Computed values

According to DFT-r2SCAN, monoclinic CuAg2O in C2/m has a mean separation ⟨d⟩ between silver and its 2 closest neighbors of 2.358 Å and a mean separation ⟨d⟩ between copper and its 2 closest neighbors of 2.003 Å.

At the DFT-HSE06 level, NaAgPbSe2 in P2/c shows a mean separation ⟨d⟩ between silver and its 2 closest neighbors of 2.452 Å.

According to DFT-HSE06, monoclinic Na7Ag5Sb4O16 in P2 has a mean separation ⟨d⟩ between silver and its 2 closest neighbors of 2.198 Å and a mean separation ⟨d⟩ between sodium and its 2 closest neighbors of 2.395 Å.